Computed values

GGA-PBEsol predicts that CoNiGeSi (010) in Pmn21, no. 31 (5.3 Å thick layer) has a vacuum work function of 4.81 eV. r²SCAN predicts that the (001) surface of MgHg2 in C2/m (20.3 Å film) (remark: doubtful: the cells may differ in a second way, such as a distortion that only some of them made, so their differences needn't come from the stated change) has a vacuum work function of 3.99 eV. GGA-PBE gives 4H-metallic silver (0001) (4.8 Å thick layer) a vacuum work function of 4.58 eV. As measured, Ag (Fm-3m) has a work function of 4.74 eV. GGA-PBE gives the (010) face of lautite (CuAsS) (7.5 Å thick layer) a vacuum work function of 4.96 eV. GGA-PBE gives a (001) film of InGaBi2 (about 15 Å thick, with As for the outermost Bi) a vacuum work function of 5.04 eV. GGA-PBE predicts that an As_Se center (site 3 of 3) in a sheet of In2Ga2Se3Te (16.7% As doping) (remark: doubtful) has a vacuum work function of 5.19 eV. r²SCAN predicts that W2Mo (001) in Fmmm, no. 69 (20.0 Å thick layer) has a vacuum work function of 4.83 eV. r²SCAN predicts that Fe3Co2 (010) in Fmmm, no. 69 (5.9 Å thick layer) has a vacuum work function of 4.95 eV.